DFT results

At the r²SCAN+U level, Na3Ni2SnO6 (P-1) shows an O 2p electron count per atom (filled states) of 5.1 and a DOS-weighted average of E − E_VBM over occupied O 2p states of -2.73 eV.

At the r²SCAN+rVV10 level, RbKPbS₂ (C2/m) shows a Rb 4p electron count per atom (filled states) of 6.0, a DOS-weighted average of E − E_VBM over occupied Rb 4p states of -10.61 eV, a K 3p electron count per atom (filled states) of 6.0, a DOS-weighted average of E − E_VBM over occupied K 3p states of -13.62 eV, a Pb 6s electron count per atom (filled states) of 1.8 and a DOS-weighted average of E − E_VBM over occupied Pb 6s states of -7.23 eV.

At the r2SCAN level, Ca₂Pd₃PtSi₄ (P4̄m2) shows a Pd 4d electron count per atom (filled states) of 9.3, an EF-referenced center of mass of the occupied Pd 4d partial DOS of -4.21 eV, a Pt 5d electron count per atom (filled states) of 9.0, an EF-referenced center of mass of the occupied Pt 5d partial DOS of -4.28 eV, a Si 3p electron count per atom (filled states) of 3.1 and an EF-referenced center of mass of the occupied Si 3p partial DOS of -3.60 eV.

At the r2SCAN level, LaYIn₆ (P4/mmm) shows an In 5s electron count per atom (filled states) of 1.1, an EF-referenced center of mass of the occupied In 5s partial DOS of -5.28 eV, an In 5p electron count per atom (filled states) of 1.9 and an EF-referenced center of mass of the occupied In 5p partial DOS of -2.79 eV.

At the r2SCAN level, ScMgHfAg (P4mm) shows a Sc 3d electron count per atom (filled states) of 1.9, an EF-referenced center of mass of the occupied Sc 3d partial DOS of -0.96 eV, a Hf 5d electron count per atom (filled states) of 3.3, an EF-referenced center of mass of the occupied Hf 5d partial DOS of -0.99 eV, an Ag 4d electron count per atom (filled states) of 9.8 and an EF-referenced center of mass of the occupied Ag 4d partial DOS of -5.06 eV.

According to r2SCAN, TaVAl2 (I4/mmm) has a Ta 5d electron count per atom (filled states) of 4.3, an EF-referenced center of mass of the occupied Ta 5d partial DOS of -2.39 eV, a V 3d electron count per atom (filled states) of 3.9, an EF-referenced center of mass of the occupied V 3d partial DOS of -1.74 eV, an Al 3p electron count per atom (filled states) of 2.3 and an EF-referenced center of mass of the occupied Al 3p partial DOS of -3.73 eV.

According to r2SCAN, FrLa(SeO4)2 (P-3) has an O 2p electron count per atom (filled states) of 4.8 and a DOS-weighted average of E − E_VBM over occupied O 2p states of -1.76 eV.

At the r²SCAN+U level, LaMn₃Rh₄O₁₂ (Im3̄) shows a Rh 4d electron count per atom (filled states) of 7.2, a DOS-weighted average of E − E_VBM over occupied Rh 4d states of -2.82 eV, an O 2p electron count per atom (filled states) of 4.9 and a DOS-weighted average of E − E_VBM over occupied O 2p states of -4.51 eV.

At the r²SCAN+rVV10 level, C₁₃H₈AuN₃S₂ (C2) shows a H 1s electron count per atom (filled states) of 0.7, a DOS-weighted average of E − E_VBM over occupied H 1s states of -6.14 eV, a S 3p electron count per atom (filled states) of 4.2 and a DOS-weighted average of E − E_VBM over occupied S 3p states of -2.36 eV.

At the r2SCAN level, Ga₄SiO₈ (C2/m) shows a Ga 4s electron count per atom (filled states) of 0.5, a DOS-weighted average of E − E_VBM over occupied Ga 4s states of -6.10 eV, a Ga 4p electron count per atom (filled states) of 0.7, a DOS-weighted average of E − E_VBM over occupied Ga 4p states of -3.90 eV, a Si 3p electron count per atom (filled states) of 0.9 and a DOS-weighted average of E − E_VBM over occupied Si 3p states of -4.86 eV.

According to r²SCAN+rVV10, C₆H₈Cu₂Mo₃N₆O₁₀ (P1̄) has a Cu 3d electron count per atom (filled states) of 9.7, a DOS-weighted average of E − E_VBM over occupied Cu 3d states of -0.69 eV, a Mo 4d electron count per atom (filled states) of 3.4, a DOS-weighted average of E − E_VBM over occupied Mo 4d states of -5.71 eV, a C 2p electron count per atom (filled states) of 2.5 and a DOS-weighted average of E − E_VBM over occupied C 2p states of -6.78 eV.

According to r2SCAN, ScTiCu4Ga2 (P4/mmm) has a Ga 4s electron count per atom (filled states) of 1.2, an EF-referenced center of mass of the occupied Ga 4s partial DOS of -7.47 eV, a Ga 4p electron count per atom (filled states) of 3.0 and an EF-referenced center of mass of the occupied Ga 4p partial DOS of -3.47 eV.

At the r2SCAN level, La₂CuGa (Pmmn) shows a La 5d electron count per atom (filled states) of 2.3, an EF-referenced center of mass of the occupied La 5d partial DOS of -1.89 eV, a La 4f electron count per atom (filled states) of 0.2, an EF-referenced center of mass of the occupied La 4f partial DOS of -1.26 eV, a Cu 3d electron count per atom (filled states) of 9.7 and an EF-referenced center of mass of the occupied Cu 3d partial DOS of -3.11 eV.

According to r2SCAN, In₅GaBi (P4/mmm) has a Ga 4p electron count per atom (filled states) of 2.1, an EF-referenced center of mass of the occupied Ga 4p partial DOS of -3.66 eV, a Bi 6s electron count per atom (filled states) of 1.8, an EF-referenced center of mass of the occupied Bi 6s partial DOS of -10.69 eV, a Bi 6p electron count per atom (filled states) of 3.0 and an EF-referenced center of mass of the occupied Bi 6p partial DOS of -2.89 eV.

At the r2SCAN level, CaNiAl₉ (P6₃/mmc) shows a Ni 3d electron count per atom (filled states) of 8.9, an EF-referenced center of mass of the occupied Ni 3d partial DOS of -3.08 eV, an Al 3p electron count per atom (filled states) of 2.2 and an EF-referenced center of mass of the occupied Al 3p partial DOS of -3.93 eV.

According to r2SCAN, BaMg11Pd (C2/m) has a Ba 5p electron count per atom (filled states) of 6.0, an EF-referenced center of mass of the occupied Ba 5p partial DOS of -13.61 eV, a Pd 4d electron count per atom (filled states) of 9.7 and an EF-referenced center of mass of the occupied Pd 4d partial DOS of -2.96 eV.

According to r2SCAN, SrMgAu₂Ge₂ (P3̄m1) has an Au 5d electron count per atom (filled states) of 9.7, an EF-referenced center of mass of the occupied Au 5d partial DOS of -5.31 eV, a Ge 4s electron count per atom (filled states) of 1.7, an EF-referenced center of mass of the occupied Ge 4s partial DOS of -8.76 eV, a Ge 4p electron count per atom (filled states) of 3.6 and an EF-referenced center of mass of the occupied Ge 4p partial DOS of -3.04 eV.

According to r2SCAN, ZrPd₆In₅ (Immm) has a Zr 4d electron count per atom (filled states) of 2.8, an EF-referenced center of mass of the occupied Zr 4d partial DOS of -3.07 eV, a Pd 4d electron count per atom (filled states) of 9.3, an EF-referenced center of mass of the occupied Pd 4d partial DOS of -3.54 eV, an In 5s electron count per atom (filled states) of 1.0 and an EF-referenced center of mass of the occupied In 5s partial DOS of -6.69 eV.

According to r2SCAN, CrMn₂CoN (P4/mmm) has a N 2p electron count per atom (filled states) of 4.4 and an EF-referenced center of mass of the occupied N 2p partial DOS of -6.11 eV.

According to r²SCAN+U+rVV10, NH4MnPO4·H2O (Pnma) has a N 2p electron count per atom (filled states) of 4.2, a DOS-weighted average of E − E_VBM over occupied N 2p states of -8.42 eV, a H 1s electron count per atom (filled states) of 0.4, a DOS-weighted average of E − E_VBM over occupied H 1s states of -8.59 eV, a Mn 3d electron count per atom (filled states) of 5.2 and a DOS-weighted average of E − E_VBM over occupied Mn 3d states of -2.04 eV.

At the r2SCAN level, Sc₃Zr₂Sb₃ (P6₃/mcm) shows a Sc 3d electron count per atom (filled states) of 1.9, an EF-referenced center of mass of the occupied Sc 3d partial DOS of -1.58 eV, a Zr 4d electron count per atom (filled states) of 3.4, an EF-referenced center of mass of the occupied Zr 4d partial DOS of -1.96 eV, a Sb 5s electron count per atom (filled states) of 1.5 and an EF-referenced center of mass of the occupied Sb 5s partial DOS of -10.24 eV.

According to r2SCAN, VFeCo2 (R-3m) has a V 3d electron count per atom (filled states) of 3.9, an EF-referenced center of mass of the occupied V 3d partial DOS of -2.57 eV, a Fe 3d electron count per atom (filled states) of 6.8, an EF-referenced center of mass of the occupied Fe 3d partial DOS of -2.77 eV, a Co 3d electron count per atom (filled states) of 7.8 and an EF-referenced center of mass of the occupied Co 3d partial DOS of -2.41 eV.

According to r2SCAN, InNb3(PO4)6 (R3) has a P 3p electron count per atom (filled states) of 1.0, a DOS-weighted average of E − E_VBM over occupied P 3p states of -5.03 eV, an O 2p electron count per atom (filled states) of 5.0 and a DOS-weighted average of E − E_VBM over occupied O 2p states of -2.78 eV.

At the r²SCAN+rVV10 level, Rb₄MgAs₂ (R3̄m) shows a Rb 4p electron count per atom (filled states) of 6.0, a DOS-weighted average of E − E_VBM over occupied Rb 4p states of -11.78 eV, an As 4s electron count per atom (filled states) of 1.8, a DOS-weighted average of E − E_VBM over occupied As 4s states of -8.80 eV, an As 4p electron count per atom (filled states) of 4.8 and a DOS-weighted average of E − E_VBM over occupied As 4p states of -0.57 eV.